Computed values

GGA-PBEsol gives Sc3RhCu2Al3 (P-62m) a formation energy of -0.6 eV per atom.
r2SCAN+SOC predicts that the (110) surface of Ti2GaGe3 (Amm2) (7.7 Å film) has a work function of 4.3 eV.
PBEsol+DMFT predicts that a (110)-oriented surface of Ti3CoZn2 (#123) (8.5 Å thick layer) has a largest lasting moment of a d shell in the paramagnet of 0.832 μB, a largest instantaneous moment of a d shell of 1.915 μB and a mass enhancement of the quasiparticles of 1.570.
r²SCAN gives Cu substituting for Au in Co2AuS4 (I41/amd) (1 in 4) a lattice constant a of 6.790 Å, a lattice constant c of 9.623 Å, a mean distance from the doped site to its 4 nearest neighbours of 2.272 Å and a change in volume per atom of -1.677 %.
r2SCAN+D3(BJ) gives Nb2WSe4S2 (#8) a mean distance from Se to its 3 nearest neighbours of 2.612 Å and a mean distance from S to its 3 nearest neighbours of 2.426 Å.
PBEsol+SOC predicts that the (001) surface of rock-salt CrN (Fm-3m) (18.2 Å film) (remark: not the ground state) has a density of states within about 0.2 eV of the Fermi level of 1.153 states/eV per atom, a largest spin moment on one atom of 2.619 μB and a largest orbital moment on one atom, in size of 0.039 μB.
r²SCAN gives a (110)-oriented surface of Tl2WCl4Br2 (#12) (11.4 Å thick layer) a density of states within about 0.2 eV of the Fermi level of 1.219 states/eV per atom.
r2SCAN+SOC predicts that Sc5Ru4In (#123) has a density of states within about 0.2 eV of the Fermi level of 0.552 states/eV per atom.